Computed values

1. tellurium(VI) oxide in Pnma: the study of doping limits (r²SCAN, against HSE06's band edges) p-type Fermi-level pinning energy above the valence-band maximum 1.12 eV, n-type Fermi-level pinning position below the conduction band edge -2.03 eV
2. Mo3Ni2O8 in P6_3mc: r²SCAN+rVV10 average volume per atom 10.7 Å³/atom
3. Al7Cu3Ga4O18 in C2/m: r2SCAN (remark: or more) largest principal effective mass of holes 50 m0
4. BaCa10Y2Hf16Cu6Te12Se in P4/mmm: r2SCAN (remark: the magnetic order is undecided) maximum atomic magnetic moment μ_max 0.31 Bohr magnetons, J_s 0.02 T, magnitude of the spin polarisation P at the Fermi energy 10 %
5. Cs2Ge5La4Se7Th2 in P1: PBEsol modulus of rigidity 19 GPa, E 48 GPa
6. BaF6Nb in C2/m: r2SCAN (remark: the magnetic order is undecided) maximum atomic magnetic moment μ_max 0.48 Bohr magnetons, J_s 0.10 T, energy by which FM order is favored over the best competing order 0.0 meV per magnetic atom
7. IrLa3O7 in Cmcm: HSE06 computed bandgap 1.38 eV
8. AcAsBa2O8Zr3 in Pmma: G0W0 with spin-orbit coupling computed bandgap 2.05 eV